Computed values

Calculations on the (010) surface of LaTaN2O (P21/m) (7.8 Å film) with PBEsol yield an electron affinity χ of 1.9 eV.
Calculations on Tl5Te3 (I4/mcm) with PBEsol yield an electronic DOS in a window of about ±0.4 eV centered on the Fermi energy of 0.388 states/eV per atom.
Calculations on Mg at the Pd position (4-fold site) in palladium silicide (P31m, #157) (site fraction 1/18) with HSE06 yield an electronic DOS in a window of about ±0.4 eV centered on the Fermi energy of 0.127 states/eV per atom.
Calculations on Sn substituting for Y in YSi2 (P6/mmm) (1 in 8) with LDA yield an electronic DOS in a window of about ±0.4 eV centered on the Fermi energy of 0.504 states/eV per atom.
Calculations on the (100) surface of Ni4Au2Sn7 (C2/m) (19.7 Å film) with r2SCAN+rVV10 yield an E$_{surf}$ of 1.1 J/m2.
Calculations on the (110) surface of MgSc$_{5}$Ni$_{4}$ (P4/mmm, #123) (6.7 Å thick) with HSE06 (remark: doubtful: it includes the strain energy of another functional's geometry) yield an E$_{surf}$ of 1.3 J/m2.
With mBEEF, we obtain for the (10$\bar{1}$0) surface of NiPtBi$_{2}$ (P$\bar{3}$m1, #164) (11.1 Å thick) a calculated energy gap of 0.0 eV.
With PBEsol, we obtain for the (10$\bar{1}$0) surface of ZrPtSi (P6$_{3}$mc, #186) (7.3 Å thick) an electronic DOS in a window of about ±0.2 eV centered on the Fermi energy of 0.624 states/eV per atom.